DFT results

Compound, Space group, Theory, Result
SrPtO3, Pnma, r2SCAN, "hole mass along the b-axis 1.5 m_e; effective mass of holes in the a direction 4.0 m_e; c-axis hole mass mh,c 5.1 m_e"
CsAlP2Se3S4, C2, r²SCAN+rVV10, hole effective mass mh* at 13° from [001] 2.0 m_e; hole mass along the b-axis 2.2 m_e; hole effective mass mh* at 13° from the (100) normal 3.1 m_e
Cs2KPbF8, P2/m, r2SCAN, hole effective mass mh* at 4° from [001] 5.0 m_e; hole mass along the b-axis 32 m_e
CaCu2V2O8, P21/c, r2SCAN, hole effective mass mh* at 13° from [001] 13 m_e; hole mass along the b-axis 22 m_e; hole effective mass mh* at 13° from the (100) normal 45 m_e
Na2TlInS4, P2/m, r2SCAN, hole mass along the b-axis 0.78 m_e; hole effective mass at 4 degrees from the crystallographic a direction 1.4 m_e; effective hole mass along a direction tilted 4° from the normal to the a–b plane 9.9 m_e
C14H22CoN4O10, P-1, r²SCAN+rVV10, effective hole mass along a direction tilted 17° from the normal to the a–b plane 10 m_e; effective mass of holes in the a direction 49 m_e
Cs4AgBr2Cl, P2/m, r²SCAN+rVV10, hole mass along the b-axis 1.2 m_e; mh* at 2° from [10−1] 9.4 m_e
C6H10N4O8S2Zn, P-1, r²SCAN+rVV10, mh* at 23° from [1−1−1] 13 m_e; hole effective mass at 11 degrees from the crystallographic a direction 17 m_e; effective hole mass along a direction tilted 12° from the normal to the a–b plane 36 m_e
BaGa2Te2S2, Cccm, r²SCAN+rVV10, "c-axis hole mass mh,c 0.35 m_e; effective mass of holes in the a direction 1.0 m_e; hole mass along the b-axis 10 m_e"
CaPdIrO6, P-31c, r2SCAN, "hole effective mass in the ab plane 3.1 m_e; c-axis hole mass mh,c 48 m_e"
YbBiGeO5, Pbca, r2SCAN, effective mass of holes in the a direction 12 m_e
MnV4S8, C2/m, r2SCAN, hole mass along the b-axis 3.3 m_e; hole effective mass mh* at 2° from [001] 9.2 m_e; hole effective mass mh* at 2° from the (100) normal 14 m_e
Hg2PuF8, C2, r2SCAN, hole effective mass at 3 degrees from the crystallographic a direction 3.2 m_e; hole mass along the b-axis 13 m_e; effective hole mass along a direction tilted 3° from the normal to the a–b plane 17 m_e
K3Tm(PO4)2, P21/m, r2SCAN, hole effective mass at 3 degrees from the crystallographic a direction 7.9 m_e; hole mass along the b-axis 9.5 m_e; effective hole mass along a direction tilted 3° from the normal to the a–b plane 14 m_e
TiAs2O7, C2/c, r2SCAN, hole mass along the b-axis 2.3 m_e; hole effective mass at 25 degrees from the crystallographic a direction 3.5 m_e; effective hole mass along a direction tilted 25° from the normal to the a–b plane 18 m_e
Na3Tl3NiBr8, R-3m, r²SCAN+U+rVV10, "hole effective mass in the ab plane 2.0 m_e; c-axis hole mass mh,c 0.35 m_e"
Zn2Ni11O13, Immm, r²SCAN+U, "effective mass of holes in the a direction 1.6 m_e; hole mass along the b-axis 3.9 m_e; c-axis hole mass mh,c 5.0 m_e"
SrMg2FeH8, P-3m1, r2SCAN, "hole effective mass in the ab plane 14 m_e; c-axis hole mass mh,c 4.1 m_e"
zinc manganese oxide (ZnMn2O4), Cm, r²SCAN+U, hole mass along the b-axis 1.4 m_e; effective hole mass along a direction tilted 18° from the normal to the a–b plane 2.0 m_e
K2PCl5, I4mm, r²SCAN+rVV10, hole effective mass in the ab plane 1.4 m_e
ordered SrTe0.75S0.25, P2/c, r²SCAN+rVV10, hole effective mass mh* at 8° from [001] 0.49 m_e; hole mass along the b-axis 0.85 m_e; hole effective mass mh* at 8° from the (100) normal 0.89 m_e
Y(OH)2Cl, P21/m, r²SCAN+rVV10, hole effective mass at 5 degrees from the crystallographic a direction 0.78 m_e; hole mass along the b-axis 3.5 m_e; effective hole mass along a direction tilted 5° from the normal to the a–b plane 4.0 m_e
BaSr3Bi2O, I4mm, r²SCAN+rVV10, "hole effective mass in the ab plane 0.23 m_e; c-axis hole mass mh,c 13 m_e"
Y2O2Se, P-3m1, r2SCAN, "hole effective mass in the ab plane 0.55 m_e; c-axis hole mass mh,c 5.2 m_e"